DFT results

Q: What does DFT-LDA give for Al substituting for Si (next to 2 Ge and 2 Si) in GeSi2 in P2/m (1 in 16) (remark: doubtful: it includes the strain energy of another functional's geometry)?
A: The substitution energy is 0.74 eV.

Q: What does vdW-DF3-opt2 give for Mo_Ti (next to 6 Al and 6 Ti) in TiAl in Pmma (1 of 16 replaced) (remark: doubtful: it includes the strain energy of another functional's geometry)?
A: The substitution energy is 0.06 eV.